Simulation summary

We ran GGA-PBEsol on AlZn2LiO4 (space group #121) and found that its density is 4.335 g/cm³, its average nearest-neighbor distance is 1.853 Å, its lattice parameter a is 4.494 Å, its cell parameter along the c axis is 8.673 Å and its average distance from the Al site to its 4 nearest neighbors is 1.779 Å.
When LuVPO (space group Pmma) is calculated with HSE, the magnetic moment per atom is 0.00 μB/atom.